Simulation summary

monoclinic PbZrSe2S (No. 8) | SevenNet-l3i5 (machine-learned potential) (remark: doubtful: it includes the strain energy of another functional's geometry) | mixing energy relative to PbZrS3 and PbZrSe3 in the R3m structure -8.752 meV/atom
monoclinic PbZrSeS2 (No. 6) | rev-vdW-DF2 | mixing energy relative to PbZrS3 and PbZrSe3 in the R3m structure -4.542 meV/atom